| Compound | Symmetry | Method | Calculated least direct gap [eV] |
|---|---|---|---|
| ordered Sc0.5Al0.5N | Pna2_1, orthorhombic | hybrid DFT (HSE06) | 4.26 |